When the reaction Si-H* + Si2Cl6 → Si-Si(SiCl3)Cl2* + HCl on silicon (100) surface, 2×1 dimer reconstruction, with one hydrogen atom on each dimer atom (lateral cell area 1.18 nm², under 10 Pa of gas) is calculated with transition-state theory on HSE06-D3(BJ)//r²SCAN+rVV10 (remark: r2SCAN+rVV10 missed its lab check on sticking probabilities; with estimated vibrations), the log10 of the net rate per site in s⁻¹, ignoring competing reactions (150 °C) is -14.9, the log10 of the net rate per site in s⁻¹, ignoring competing reactions (250 °C) is -12.2, the log10 of the net rate per site in s⁻¹, ignoring competing reactions (350 °C) is -10.3 and the log10 of the net rate per site in s⁻¹, ignoring competing reactions (450 °C) is -8.9.
When the reaction N-H* + HfI4 → N-HfI3* + HI on β-Si3N4(0001) with 6.0 OH/nm² and 6.0 NH/nm² (lateral cell area 1.50 nm², under 10 Pa of gas) is calculated with transition-state theory on r²SCAN+rVV10 (remark: this method missed its lab check on sticking probabilities; includes a surface proton's move; other bonds change too; the saddle may be that of another motion; the slab has a lower form; with estimated vibrations), the log10 of the net rate per site in s⁻¹, ignoring competing reactions (150 °C) is -14.4, the log10 of the net rate per site in s⁻¹, ignoring competing reactions (250 °C) is -9.6, the log10 of the net rate per site in s⁻¹, ignoring competing reactions (350 °C) is -8.1 and the log10 of the net rate per site in s⁻¹, ignoring competing reactions (450 °C) is -7.1.
We ran transition-state theory on HSE06-D3(BJ)//r²SCAN+rVV10 on the reaction O-H* + Ru(dmbd)(CO)3 → O-Ru(CO)3(dmbd·H)* (Ru(dmbd)(CO)3 = tricarbonyl(2,3-dimethylbutadiene)ruthenium) on amorphous HfO2 with 6.7 OH per nm² (1.19 nm² cell, gas at 10 Pa) (remark: r2SCAN+rVV10 missed its lab check on sticking probabilities; a lower path may exist; one patch of a glass that a learned potential made; the product can fall back, so it assumes a further step that takes 1 s; with estimated vibrations) and found that its log10 of the net rate per site in s⁻¹, ignoring competing reactions (150 °C) is -13.0, its log10 of the net rate per site in s⁻¹, ignoring competing reactions (250 °C) is -12.9, its log10 of the net rate per site in s⁻¹, ignoring competing reactions (350 °C) is -13.1 and its log10 of the net rate per site in s⁻¹, ignoring competing reactions (450 °C) is -13.3.
When the reaction MoOF4 → MoOF4* (between the inhibitors) at a full inhibitor layer of butanethiol (bound by BuSH → C4H9S* + ½ H2; 5.9 per nm²), less one molecule per cell, on Mo(110) (clean surface) (lateral cell area 1.54 nm², under 10 Pa of gas) is calculated with transition-state theory on optB88-vdW//r²SCAN+rVV10 (remark: not checked against measurements; from a constrained structure, not a true saddle; other bonds change too; the adsorbed precursor is ionized, so this holds only at about one per cell; the inhibitors move aside, over an unknown barrier; the top may be a constrained point on the way into the layer; with estimated vibrations), the log10 of the net rate per site in s⁻¹, ignoring competing reactions (250 °C) is 4.2, the log10 of the net rate per site in s⁻¹, ignoring competing reactions (400 °C) is 4.2 and the log10 of the net rate per site in s⁻¹, ignoring competing reactions (550 °C) is 4.0.
When the reaction C6H6N* + H2O → aniline + OH* at a full inhibitor layer of aniline (bound by aniline + OH* → C6H6N* + H2O; 4.5 per nm²) on amorphous Al2O3 surface with an OH density of 7.2 nm⁻² (lateral cell area 1.11 nm², under 10 Pa of gas) is calculated with transition-state theory on r²SCAN+rVV10 (remark: this method missed its lab check on layers' densities and losses; a higher saddle may lie on the way; one patch of a glass that a learned potential made; the loss may only thin the layer; the slab has a lower form), the log10 of the net rate per site in s⁻¹, ignoring competing reactions (150 °C) is -3.1, the log10 of the net rate per site in s⁻¹, ignoring competing reactions (250 °C) is -2.3, the log10 of the net rate per site in s⁻¹, ignoring competing reactions (350 °C) is -1.8 and the log10 of the net rate per site in s⁻¹, ignoring competing reactions (450 °C) is -1.5.
We ran transition-state theory on rev-vdW-DF2//r²SCAN+rVV10 on the reaction [C4H6O]H* + RuO4 → [C4H6O]ORuO2(OH)* at a full inhibitor layer of butanal (bound by butanal → C4H7O* + ½ H2; 3.8 per nm²) on bare Ru(0001) (1.57 nm² cell, gas at 10 Pa) (remark: not checked against measurements; its electronic state is in doubt; the adsorbed precursor is ionized, so this holds only at about one per cell; with estimated vibrations) and found that its log10 of the net rate per site in s⁻¹, ignoring competing reactions (150 °C) is 3.4, its log10 of the net rate per site in s⁻¹, ignoring competing reactions (250 °C) is 2.8 and its log10 of the net rate per site in s⁻¹, ignoring competing reactions (350 °C) is 2.0.
When the reaction Ru(PhEt)(Et-chd) → Ru(PhEt)* + Et-chd* (Ru(PhEt)(Et-chd) = (1-ethyl-1,4-cyclohexadiene)(ethylbenzene)ruthenium) at a full inhibitor layer of bis(dimethylamino)dimethylsilane (bound by SiMe2(NMe2)2 → SiC4H12N* + C2H6N*; 1.1 per nm²), less one molecule per cell, on bare TiN(100) surface (lateral cell area 1.78 nm², under 10 Pa of gas) is calculated with transition-state theory on rev-vdW-DF2//r²SCAN+rVV10 (remark: not checked against measurements; a by-product's leaving isn't counted; from a constrained structure, not a true saddle; its electronic state is in doubt; with estimated vibrations), the log10 of the net rate per site in s⁻¹, ignoring competing reactions (150 °C) is 1.2, the log10 of the net rate per site in s⁻¹, ignoring competing reactions (250 °C) is 0.7 and the log10 of the net rate per site in s⁻¹, ignoring competing reactions (350 °C) is 0.3.
When the reaction O-[C5H13O2Si]* + HfCp2Me2 → O-Hf(C5H5)2Me* + [C5H13O2Si]Me (HfCp2Me2 = bis(cyclopentadienyl)dimethylhafnium) at a full inhibitor layer of trimethoxy(propyl)silane (bound by Si(nPr)(OMe)3 + H* → SiC5H13O2* + CH4O; 2.8 per nm²), less one molecule per cell, on amorphous SiO2 surface with an OH density of 4.1 nm⁻² (lateral cell area 1.45 nm², under 10 Pa of gas) is calculated with transition-state theory on HSE06-D3(BJ)//r²SCAN+rVV10 (remark: not checked against measurements; a higher saddle may lie on the way; from a constrained structure, not a true saddle; one patch of a glass that a learned potential made; the slab has a lower form; with estimated vibrations), the log10 of the net rate per site in s⁻¹, ignoring competing reactions (150 °C) is -24.3, the log10 of the net rate per site in s⁻¹, ignoring competing reactions (250 °C) is -20.3 and the log10 of the net rate per site in s⁻¹, ignoring competing reactions (350 °C) is -17.5.
We ran transition-state theory on r²SCAN+rVV10 on the reaction Ru(EtCp)2 → C14H17Ru* + H* (by C-H scission; Ru(EtCp)2 = bis(ethylcyclopentadienyl)ruthenium) at a full inhibitor layer of 2,2,6,6-tetramethyl-3,5-heptanedione (enol) (bound by Hthd → C11H19O2* + ½ H2; 1.3 per nm²), less one molecule per cell, on Cu(111) (clean surface) (lateral cell area 1.48 nm², under 10 Pa of gas) (remark: not checked against measurements; an unconfirmed saddle; assumes that the H is carried off; no path to this product was searched; the inhibitors move aside, over an unknown barrier; with estimated vibrations) and found that its log10 of the net rate per site in s⁻¹, ignoring competing reactions (150 °C) is -2.8, its log10 of the net rate per site in s⁻¹, ignoring competing reactions (250 °C) is -2.4 and its log10 of the net rate per site in s⁻¹, ignoring competing reactions (350 °C) is -2.0.
When the reaction [C4H9N]H* + HfCp(NMe2)3 → [C4H9N]Hf(C5H5)(NMe2)2* + HNMe2 (HfCp(NMe2)3 = (cyclopentadienyl)tris(dimethylamido)hafnium) at a full inhibitor layer of butylamine (bound by BuNH2 → C4H10N* + ½ H2; 6.1 per nm²) on W(110) (clean surface) (lateral cell area 1.48 nm², under 10 Pa of gas) is calculated with transition-state theory on optB88-vdW//r²SCAN+rVV10 (remark: not checked against measurements; from a constrained structure, not a true saddle; the final products' energy is unknown; with estimated vibrations), the log10 of the net rate per site in s⁻¹, ignoring competing reactions (150 °C) is -147.8, the log10 of the net rate per site in s⁻¹, ignoring competing reactions (250 °C) is -120.9 and the log10 of the net rate per site in s⁻¹, ignoring competing reactions (350 °C) is -102.6.
We ran transition-state theory on rev-vdW-DF2//r²SCAN+rVV10 on the reaction O-H* + Ru(EtCp)2 → O-Ru(EtCp)* + EtCpH (Ru(EtCp)2 = bis(ethylcyclopentadienyl)ruthenium) at a full inhibitor layer of bis(dimethylamino)dimethylsilane (bound by SiMe2(NMe2)2 + H* → SiC4H12N* + C2H7N; 2.3 per nm²), less one molecule per cell, on hydroxylated monoclinic ZrO2(-111) facet bearing 4.5 bridging OH groups per square nanometer (lateral cell area 1.33 nm², under 10 Pa of gas) (remark: not checked against measurements; with estimated vibrations) and found that its log10 of the net rate per site in s⁻¹, ignoring competing reactions (150 °C) is -21.8, its log10 of the net rate per site in s⁻¹, ignoring competing reactions (250 °C) is -18.0 and its log10 of the net rate per site in s⁻¹, ignoring competing reactions (350 °C) is -15.4.
We ran transition-state theory on rev-vdW-DF2//r²SCAN+rVV10 on the reaction O-[C3H9Si]* + HfCl4 → O-HfCl3* + [C3H9Si]Cl at a full inhibitor layer of (dimethylamino)trimethylsilane (bound by SiMe3(NMe2) + H* → SiC3H9* + C2H7N; 3.4 per nm²), less one molecule per cell, on amorphous InGaZnO4 surface with an OH density of 6.9 nm⁻² (lateral cell area 1.16 nm², under 10 Pa of gas) (remark: not checked against measurements; includes a rearrangement of the surface; one patch of a glass that a learned potential made; the slab has a lower form; with estimated vibrations) and found that its log10 of the net rate per site in s⁻¹, ignoring competing reactions (150 °C) is -10.8, its log10 of the net rate per site in s⁻¹, ignoring competing reactions (250 °C) is -8.9 and its log10 of the net rate per site in s⁻¹, ignoring competing reactions (350 °C) is -7.6.
When the reaction O-H* + Ru(chd)(CO)3 → O-Ru(CO)3(chd·H)* (Ru(chd)(CO)3 = tricarbonyl(1,3-cyclohexadiene)ruthenium) on amorphous Ta2O5 with 4.7 OH per nm² (1.27 nm² cell, gas at 10 Pa) is calculated with transition-state theory on rev-vdW-DF2//r²SCAN+rVV10 (remark: this method missed its lab check on sticking probabilities; one patch of a glass that a learned potential made; other bonds change too; the product can fall back, so it assumes a further step that takes 1 s; the slab has a lower form; with estimated vibrations), the log10 of the net rate per site in s⁻¹, ignoring competing reactions (150 °C) is -10.5, the log10 of the net rate per site in s⁻¹, ignoring competing reactions (250 °C) is -11.5, the log10 of the net rate per site in s⁻¹, ignoring competing reactions (350 °C) is -12.2 and the log10 of the net rate per site in s⁻¹, ignoring competing reactions (450 °C) is -12.7.